First-principles data

Crystal	Symmetry	Theory	Result	measured
Bi2Mg23Hg8Te31	No. 6	HSEsol	mass per unit volume 5.03 g/cm3; energy above the convex hull of competing phases 49 meV/atom	-
double perovskite Ba2NiMoO6	No. 225	r2SCAN+U	mass per unit volume 6.64 g/cm3; energy above the convex hull of competing phases -23 meV/atom	-
barium tetragermanate-type BaSi4O9	No. 150	r2SCAN	mass per unit volume 3.98 g/cm3; energy above the convex hull of competing phases 30 meV/atom; cohesion energy 6.39 eV per atom	-
FeTi16V7O40	P-1	r2SCAN+U	mass per unit volume 4.40 g/cm3; energy above the convex hull of competing phases 17 meV/atom	-
RbDyTe2	R-3m	HSE06	mass per unit volume 5.57 g/cm3; energy above the convex hull of competing phases -139 meV/atom	-
K2Os2O9	No. 4	r2SCAN	mass per unit volume 4.88 g/cm3; energy above the convex hull of competing phases 10 meV/atom; cohesion energy 4.63 eV per atom	-
YbSbSe3	P21/c	r2SCAN+D4	mass per unit volume 7.21 g/cm3; DOS(EF) 1.056 per eV per atom	-
Ag2CdSnS4	No. 6	r2SCAN+rVV10	mass per unit volume 4.90 g/cm3; energy above the convex hull of competing phases 74 meV/atom; cohesion energy 3.30 eV per atom; DOS(EF) 0.01 per eV per atom	Ag2CdSnS4 (orthorhombic, Cmc21): density 4.9521 g/cm³ (X-ray density)
MgPdHg2	No. 225	r2SCAN	mass per unit volume 11.96 g/cm3; energy above the convex hull of competing phases 113 meV/atom; cohesion energy 1.93 eV per atom; DOS(EF) 0.30 per eV per atom	-
Ba2O(O2)	No. 12	r2SCAN+rVV10	mass per unit volume 5.87 g/cm3; energy above the convex hull of competing phases 10 meV/atom; cohesion energy 5.02 eV per atom	-
KBa12Sr3Ir8Ta8O48	No. 216	r2SCAN	mass per unit volume 8.99 g/cm3; energy above the convex hull of competing phases 21 meV/atom; cohesion energy 6.23 eV per atom; DOS(EF) 0.23 per eV per atom	-
Mg2TiSn2Se8	P212121	r2SCAN	mass per unit volume 4.83 g/cm3; energy above the convex hull of competing phases 52 meV/atom; cohesion energy 3.58 eV per atom	-
ZnInAlSnN4	No. 7	r2SCAN+rVV10	mass per unit volume 6.10 g/cm3; energy above the convex hull of competing phases 5 meV/atom; cohesion energy 4.37 eV per atom	-
Ta5Sn2C4	No. 164	r2SCAN	mass per unit volume 12.16 g/cm3; energy above the convex hull of competing phases 102 meV/atom; cohesion energy 7.46 eV per atom; DOS(EF) 0.57 per eV per atom	-
Li3AcAs2	No. 164	r2SCAN	mass per unit volume 5.36 g/cm3; energy above the convex hull of competing phases -12 meV/atom; cohesion energy 3.49 eV per atom	-
Mn3Al2Ge3O12	No. 230	r2SCAN+U	mass per unit volume 4.96 g/cm3; energy above the convex hull of competing phases -13 meV/atom	density 4.96 g/cm³ (garnet, X-ray density)